Calculations on F on O's site next to Ta on Hf's site in HfZrO4 (Pc) (polar orthorhombic phase, Hf and Zr in alternate (001) planes, charge -1, spin 1/2, on the O site with 2 Hf and 2 Zr at a mean 2.19 Å, about C1 symmetry, nucleus: Zr with 6 O at 1.99 to 2.29 Å and 1 F at 2.33 Å, 3.88 Å from the atom with the most spin) with DFT-HSE06 (remark: hardly checked against measurements for such a metal; this charge is never the stable one; the isotropic part lacks core polarization) yield a ⁹¹Zr anisotropic hyperfine coupling constant b (A∥ = a + 2b) of -0.82 MHz.
With DFT-HSE06, we obtain for a lanthanum–hafnium defect pair (La$_{Zr}$–Hf$_{Zr}$) in monoclinic ZrO$_2$ (charge 0, spin 1/2, about C1 symmetry, nucleus: Zr with 7 O at 2.03 to 2.33 Å, 3.9 Å from the atom with the most spin) (remark: a lower, rearranged state exists; the isotropic part lacks core polarization) a ⁹¹Zr anisotropic hyperfine coupling constant b (A∥ = a + 2b) of -3.45 MHz.